Computed values

With r²SCAN+D3(BJ), we obtain for SnH<sub>3</sub>Cl (Cmc2<sub>1</sub>) an average volume per atom of 17.9 Å³ per atom. With HSE, we obtain for Pd<sub>6</sub>AuCu (P4/mmm) an average volume per atom of 14.9 Å³ per atom.